{"formula": "Ru3Rh2Co2", "sg": "R-3m", "xc": "MACE-MPA-0 (machine-learned potential)", "ΔHf [eV atom⁻¹]": 0.13}
{"formula": "ordered TiS1.5Se0.5", "sg": "No. 156", "xc": "r2SCAN+D3(BJ)", "ΔHf [eV atom⁻¹]": -1.35}
{"formula": "Sn6InCu", "sg": "No. 148", "xc": "optB88-vdW", "remark": "doubtful: it includes the strain energy of another functional's geometry", "ΔHf [eV atom⁻¹]": 0.08}
{"formula": "Cd2RaP2", "sg": "No. 164", "xc": "HSE", "remark": "doubtful: it includes the strain energy of another functional's geometry", "ΔHf [eV atom⁻¹]": -0.62}
{"formula": "TaZr3Si2", "sg": "No. 164", "xc": "SG4", "ΔHf [eV atom⁻¹]": -0.60}
{"formula": "Ga2ZnRh2La3", "sg": "No. 44", "xc": "PET-OMat-S (machine-learned potential)", "ΔHf [eV atom⁻¹]": -0.62}
{"formula": "CdAg2SiS2Se2", "sg": "No. 5", "xc": "GGA-PBEsol", "ΔHf [eV atom⁻¹]": -0.38}
{"formula": "Ag2HgSnS2Te2", "sg": "Aem2", "xc": "PET-OMat-S (machine-learned potential)", "ΔHf [eV atom⁻¹]": -0.18}
{"formula": "ordered Ga2BiAs0.75Sb0.25", "sg": "No. 156", "xc": "GGA-PBEsol", "ΔHf [eV atom⁻¹]": -0.03}
{"formula": "Al3Ag4MgCa2", "sg": "No. 115", "xc": "PET-MAD-S 1.6 (machine-learned potential)", "ΔHf [eV atom⁻¹]": -0.24}
{"formula": "Cu2Ag2Pt3", "sg": "No. 12", "xc": "r²SCAN", "ΔHf [eV atom⁻¹]": -0.03}
{"formula": "ZnHgPbTe3", "sg": "No. 107", "xc": "OFR2", "remark": "doubtful: it includes the strain energy of another functional's geometry", "ΔHf [eV atom⁻¹]": -0.17}